Compound  Symmetry  Functional  Remark  Result
monoclinic V2LiRbO6  C2/c  DFT (r2SCAN)  -  volume 16.1 Å³/atom
tetragonal Rh2TaHf3  P4/mmm  DFT (r2SCAN)  -  volume 18.0 Å³/atom
monoclinic TlCdO5As  C2/c  hybrid DFT (HSE06)  -  computed E_gap 2.26 eV
Rb9Au3O2  P-3m1  DFT (r2SCAN)  -  volume 37.1 Å³/atom
rhombohedral SnLiK2F6  R-3m  r2SCAN with spin–orbit coupling  -  hole-band spin splitting 0.00 meV; valence-band spin-splitting coefficient α 0.00 eV Å; spin-splitting energy ΔE (CB) 0.00 meV; coefficient α of the linear-in-k spin splitting in the conduction band 0.00 eV Å
monoclinic ScY2Sb3  C2/m  r2SCAN+rVV10  -  N(EF) including spin-orbit coupling 0.12 per eV per atom
monoclinic Tl4Hg3O2  C2/m  r2SCAN+rVV10  -  lightness in the CIE L*a*b* color space 74; colour parameter a* 1; color parameter b* 0.00; chroma (C*ab) 1
triclinic C14H12N2O4SZn  P-1  r2SCAN+rVV10  -  2p orbital population per C atom (occupied states) 2.8; carbon 2p band centre (filled states only, valence band top at zero) -4.75 eV; 2p orbital population per O atom (occupied states) 5.0; oxygen 2p band centre (filled states only, valence band top at zero) -2.76 eV; 3p orbital population per S atom (occupied states) 1.2; sulfur 3p band centre (filled states only, valence band top at zero) -5.98 eV
orthorhombic ZnPt2Sr2  Immm  DFT (r2SCAN)  -  λ at the reflectance dip 600 nm; dip reflectivity R_dip 38 %
monoclinic AlPdNiF6  C2/c  r2SCAN+U  -  largest sphere-integrated spin magnetic moment 1.74 μB; energy difference E_non-AM − EAM between the most stable non-altermagnetic and altermagnetic orders -74 meV per magnetic atom
hexagonal CuMg2Ba2P3  P63/mmc  hybrid DFT (HSE06)  -  computed E_gap 1.05 eV
tetragonal AlFeMgO4  P4122  r2SCAN+U  -  E(VB) − E(VB−1) in the spin channel of the valence-band maximum 0.00 eV
cubic RhNi4Sc  F-43m  DFT (r2SCAN)  -  mean Sc Bader volume 9.7 Å³; mean Ni Bader volume 11.9 Å³; mean Rh Bader volume 17.6 Å³
tetragonal AgCu3  P4/nmm  DFT (r2SCAN)  -  Cu 3d partial density of states at the Fermi level per eV per Cu atom 0.092; Ag 4d partial density of states at the Fermi level per eV per Ag atom 0.048
monoclinic VP2O7  C2/c  r2SCAN+U  -  C44 39.8 GPa; C55 48.6 GPa; C66 36.4 GPa; C15 8.2 GPa; C25 22.4 GPa; C35 15.9 GPa
cubic Cd3CaRb4Cl12  Im-3m  r2SCAN+rVV10  -  mean Rb Bader volume 30.1 Å³; mean Ca Bader volume 12.3 Å³; mean Cd Bader volume 15.1 Å³; mean Cl Bader volume 32.4 Å³
orthorhombic NiRb2S2  Immm  r2SCAN+rVV10  -  computed direct band gap 1.37 eV
orthorhombic Zr3Hf2Sc3  Immm  DFT (r2SCAN)  -  rigidity modulus 34.3 GPa; Young's modulus E 89.7 GPa; Poisson ratio 0.31; ρ 6.81 g/cm^3; bulk modulus B 78.3 GPa; A^U 0.63
Zr4AuGa  P4/mcc  DFT (r2SCAN)  -  σ_abs/V for a small spherical nanoparticle in water at λ = 400–700 nm 19 μm²/μm³; σ_abs/V for a small spherical nanoparticle in water at λ = 700–1350 nm 5.7 μm²/μm³
orthorhombic InSr3  Immm  DFT (r2SCAN)  -  net magnetization 0.33 Bohr magnetons per atom
monoclinic C7H5FeNO5  P21/c  r2SCAN+rVV10  -  net magnetization 0.21 Bohr magnetons per atom
CrFe5Al2  I4/mmm  DFT (r2SCAN)  elastically unstable  C11 281 GPa; C12 7.0 GPa; C13 82.8 GPa; C33 229 GPa; C44 68.3 GPa; C66 -4.5 GPa
tetragonal Mn2Nd2BaO7  I4/mmm  r2SCAN+U  -  5p orbital population per Ba atom (occupied states) 5.9; occupied Ba 5p band center relative to the Fermi level -12.35 eV; 5d orbital population per Nd atom (occupied states) 1.2; occupied Nd 5d band center relative to the Fermi level -4.42 eV; 3d orbital population per Mn atom (occupied states) 4.9; occupied Mn 3d band center relative to the Fermi level -4.51 eV
orthorhombic Al4Ni2LuLa  Amm2  DFT (r2SCAN)  -  5d orbital population per La atom (occupied states) 2.4; occupied La 5d band center relative to the Fermi level -2.23 eV; 4f orbital population per La atom (occupied states) 0.2; occupied La 4f band center relative to the Fermi level -1.66 eV; 5d orbital population per Lu atom (occupied states) 2.1; occupied Lu 5d band center relative to the Fermi level -2.31 eV
tetragonal Mo2Nd2O7  I41/a  r2SCAN+U  -  K0 191 GPa
tetragonal zirconium tetrafluoride  P42/m  hybrid DFT (HSE06)  -  computed E_gap 7.41 eV
K2Np3VO12  C2/m  DFT (r2SCAN)  -  V atomic magnetic moment μ(V) 0.72 μB
monoclinic VSrF4  C2/c  hybrid DFT (HSE06)  -  computed direct band gap 3.71 eV
tetragonal strontium orthogermanate  I4/mmm  DFT (r2SCAN)  -  Vzz at the Sr nucleus -2.07 ×10²¹ V/m²; η of the EFG at Sr 0.00; magnitude of CQ(Sr) 15.3 MHz; highest zero-field quadrupole resonance frequency of the Sr nuclei 2.55 MHz; Vzz at the Ge nucleus -7.51 ×10²¹ V/m²; η of the EFG at Ge 0.00
TaRhSn  F-43m  DFT (r2SCAN)  -  mean Ta Bader volume 16.1 Å³; mean Rh Bader volume 21.4 Å³; mean Sn Bader volume 20.8 Å³
Er2Pd2Pb  P4/mbm  DFT (r2SCAN)  -  interband part of Im ε(ω) at a photon energy of 3 eV 14; interband part of Im ε(ω) at a photon energy of 5 eV 6.5
tetragonal PtNi3  P4/mmm  DFT (r2SCAN)  -  C11 339 GPa; C12 172 GPa; C13 186 GPa; C33 259 GPa; C44 140 GPa; C66 85.5 GPa